First-principles data

Al on the Si site (AlSi) in chalcopyrite As2SiZn (1 out of 8) was studied in DFT (r2SCAN), where its energy of substitution equals -0.15 eV.